First-principles data

| compound | symmetry | theory | mean atomic volume [A^3/atom] |
|---|---|---|---|
| Ni2BO4 | Pnma | r2SCAN+U | 8.8 |
| YbFeSiO5 | P-1 | r²SCAN | 11.0 |
| Ta2Zn4N | P3 | r²SCAN | 13.9 |
| Ga2GeO5 | Pmmn | r2SCAN+U | 10.6 |
| BiAsS3 | P21/c | r2SCAN+rVV10 | 24.2 |
| TbTiTaN4 | P2_1/c | r²SCAN | 11.5 |
| PdTe7O15 | P1 | HSE06+D3 | 15.0 |
| Cu4SnO4 | P4/mmm | r2SCAN+rVV10 | 12.1 |